We ran transition-state theory on rev-vdW-DF2//r2SCAN+rVV10 on the reaction MoCl5 → MoCl4* + Cl* at a full inhibitor layer of aniline (bound by aniline → C6H6N* + ½ H2; 4.0 per nm²), less one molecule per cell, on Ru(0001)-(2×2)-O (0.25 ML, hcp sites) (1.76 nm² cell, gas at 10 Pa) (remark: not checked against measurements; with estimated vibrations) and found that its Arrhenius activation energy at 400 °C, relative to the adsorbed state is 0.80 eV, its log10(k/s⁻¹) from the adsorbed state at 400 °C is 7.2, its log10 of the rate constant of the reverse reaction in s⁻¹ at 400 °C is 12.2 and its lg(rf / s⁻¹) per site, reverse reaction excluded, T = 400 °C is 4.1.
When tetrakis(dimethylamido)hafnium adsorbed on a full inhibitor layer of butylsilane (bound by SiH3(nBu) → SiC4H11* + ½ H2; 4.7 per nm²), less one molecule per cell, on bare W(110) (1.48 nm² cell) is calculated with r2SCAN+rVV10 (remark: not checked against measurements; the reference layer relaxed to a lower form), the molecular adsorption energy, E(surface + molecule) − E(surface) − E(molecule) is -0.84 eV.
When dicarbonyl(methylcyclopentadienyl)(nitrosyl)molybdenum adsorbed on a full inhibitor layer of acetic acid (bound by AcOH + OH* → C2H3O2* + H2O; 3.4 per nm²), less one molecule per cell, on amorphous SiO2 surface with an OH density of 4.1 nm⁻² (1.45 nm² cell) is calculated with transition-state theory on rev-vdW-DF2//r2SCAN+rVV10 (remark: not checked against measurements; one patch of a glass that a learned potential made; the slab has a lower form; with estimated vibrations), the activation energy for molecular desorption from the Arrhenius equation at 250 °C is 0.51 eV, the decadic logarithm of the molecular desorption rate constant in s⁻¹ at 150 °C is 11.8 and the decadic logarithm of the molecular desorption rate constant in s⁻¹ at 250 °C is 13.0.
When the reaction O-[C6H12BO2]* + Hf(NMe2)4 → O-Hf(NMe2)3* + [C6H12BO2]NMe2 (Hf(NMe2)4 = tetrakis(dimethylamido)hafnium) at a full inhibitor layer of pinacolborane (bound by HBpin + H* → BC6H12O2* + H2; 3.3 per nm²) on amorphous HfO2 with 6.7 OH per nm² (1.19 nm² cell, gas at 10 Pa) is calculated with transition-state theory on rev-vdW-DF2//r2SCAN+rVV10 (remark: not checked against measurements; from a constrained structure, not a true saddle; one patch of a glass that a learned potential made; the final products' energy is unknown; with estimated vibrations), the common logarithm of the net per-site reaction rate in s⁻¹ at 150 °C, competition from other reactions ignored is -85.7, the common logarithm of the net per-site reaction rate in s⁻¹ at 250 °C, competition from other reactions ignored is -70.8 and the common logarithm of the net per-site reaction rate in s⁻¹ at 350 °C, competition from other reactions ignored is -60.6.